Simulation summary

r2SCAN+rVV10 gives a stepped V(110) surface with a single W adatom at a close-packed step (remark: this method missed its lab check on barriers; the adatom is metastable, as it's lower once it enters or rearranges the surface; the program warned about an electronic state) a step-edge diffusion barrier (hopping along the step's foot) of 0.310 eV.